Computed values

With HSE06 hybrid DFT, we obtain for Al2Pd (space group Fm-3m) a calculated VBM–CBM gap of 0.00 eV.
With r2SCAN meta-GGA, we obtain for AlLaNY2 (space group P4/mmm) (remark: doubtful: the cell and its end members may not have kept one structure) an enthalpy of mixing ΔH_mix from the Pm-3m end members La3AlN and Y3AlN of 44.93 meV per atom.
With DFT (PBEsol), we obtain for BCd (space group R-3m) (remark: without LO-TO splitting) a top zone-centre optical mode of 578 cm⁻¹.
With DFT-LDA, we obtain for Hf2MoPd (space group P4/mmm) an E_f of -0.49 eV/atom.
With DFT (PBEsol), we obtain for AlGa2Sr2 (space group Immm) a bulk modulus K of 38 GPa.
With MACE-MPA-0+D3(BJ) (machine-learned potential), we obtain for sanmartinite (O4WZn) (+1% strain applied along the [010] axis) (remark: without LO-TO splitting) a top zone-centre optical mode of 853 cm⁻¹. In the lab, unstrained O4WZn (wolframite, P2/c) shows a highest zone-centre phonon of 906.9 cm⁻¹ (298 K, highest Raman-active mode, Ag; infrared modes not listed, Raman spectroscopy).
Calculations on Mo5NbTi2 (space group I4/mmm) with HSE06 hybrid DFT yield a near-Fermi-level density of states (DOS, window half-width ≈ 0.2 eV) of 0.957 states/eV per atom.
Calculations on GeN8Sc6Zn (space group P-42m) with r2SCAN meta-GGA (remark: without LO-TO splitting) yield a top zone-centre optical mode of 702 cm⁻¹.
Calculations on AgLaNaY (space group P4mm) with DFT (PBEsol) yield a density of 5.215 g/cm³, an average nearest-neighbor distance ⟨d_NN⟩ of 3.192 Å, a lattice constant a of 3.621 Å, a unit-cell edge length c of 8.711 Å and an average nearest-neighbor distance at the 13-coordinate Na site of 3.508 Å.
With r2SCAN meta-GGA, we obtain for AlMnNi2 (space group Fm-3m) a magnetic moment of 1.21 μ_B/atom.
With r2SCAN meta-GGA, we obtain for GaNTi2 (space group R-3m) (P = 5 GPa) a lattice constant a of 2.964 Å, a unit-cell edge length c of 19.82 Å, a density of 5.928 g/cm³, an average nearest-neighbor distance ⟨d_NN⟩ of 2.235 Å, a shortest bond length from Ga to its first coordination sphere of 2.746 Å and a longest Ga–X distance (X = first-shell neighbor) of 2.964 Å. Measurements on GaNTi2 (P63/mmc) at ambient pressure find a density of 5.75 g/cm³ (theoretical density from lattice parameters).
Calculations on xenotime-type O4PSc with r2SCAN meta-GGA yield a wavenumber of the lowest-lying optical phonon at the Brillouin zone centre (negative if imaginary) of 124.7 cm⁻¹, a Tr(κ_L)/3 at 300 K of 17.31 W/mK, a lattice thermal conductivity κ_⊥ (normal to c) at 300 K of 14.86 W/mK, a lattice thermal conductivity κ_L along c at 300 K of 22.22 W/mK and a Tr(κ_L)/3 at 300 K with zero isotopic mass variance of 17.34 W/mK.